DFT results

BeSiN2(100) with a BaZnO2(10-10) overlayer
functional: r2SCAN+rVV10
work of separation: 2.65 J/m²
shortest distance across: 1.62 Å
interface dipole: -2.64 eV

BeSiN2(010) with a K2PtCl6(100) overlayer
functional: r2SCAN+rVV10
work of separation: 0.343 J/m²
shortest distance across: 2.35 Å
interface dipole: -1.80 eV

Ir(111) on top of Ga2O3(0001) (corundum structure)
functional: r2SCAN+rVV10
remark: this method failed a lab check: a work of adhesion's change between two substrates
work of separation: 1.31 J/m²
work of adhesion (at most twice the metal's surface energy): 1.31 J/m²
contact angle: 123 degrees

trigonal La2O3(0001) with a WSi2(110) overlayer
functional: r2SCAN+rVV10
remark: this method failed a lab check: work of separation
work of separation: 1.15 J/m²

TbNiSb(110) with a MgF2(110) overlayer
functional: r2SCAN+rVV10
work of separation: 1.20 J/m²
shortest distance across: 2.21 Å
interface dipole: 0.391 eV

Ge(110) with an AgLaOS(001) overlayer, lattice match 3
functional: r2SCAN+rVV10
work of separation: 1.17 J/m²
shortest distance across: 2.50 Å
interface dipole: -0.617 eV

Ni(100) with a HfB12(100) overlayer
functional: r2SCAN+rVV10
work of separation: 4.57 J/m²
shortest distance across: 2.03 Å
contact potential: -1.09 eV

V(111) with a WTe2(001) overlayer
functional: r2SCAN+rVV10
work of separation: 2.09 J/m²
shortest distance across: 2.60 Å
contact potential: 0.799 eV